Simulation summary

r²SCAN predicts that Ga2Al5P4Sb3 in R3m (+3% biaxial strain in the (11-20) plane) has a lowest q = 0 optical phonon frequency ν_opt (minus sign if imaginary) of 36.70 cm^-1.

HSE gives Ta5Mo in Cmmm a lowest q = 0 optical phonon frequency ν_opt (minus sign if imaginary) of 93.21 cm^-1.

WC gives TaW2B6 in R-3m (-0.5% uniaxial strain along [11-20]) a calculated band gap of 0.00 eV.

r2SCAN+SOC predicts that ZnAl2SnN4 in I-42m has a harmonic average of the effective mass of holes over crystal directions of 0.485 m0.

SevenNet-l3i5 (machine-learned potential) gives iron pernitride in Pnnm (on the lattice of RuN2) (remark: without LO-TO splitting) a highest-frequency Γ mode without LO–TO splitting of 1294 cm^-1.

PET-OMat-S (machine-learned potential) predicts that Ba2Rh2Zn in Immm has a volume per atom of 25.8 Å3/atom.

GGA-PBEsol predicts that CaY2Cu in P4/mmm has an elastic-constant Debye temperature TD of 240.1 K.

GGA-PBEsol predicts that PbSiGe6 in I-4 (+2% biaxial strain in the (001) plane) has a lowest q = 0 optical phonon frequency ν_opt (minus sign if imaginary) of 55.81 cm^-1.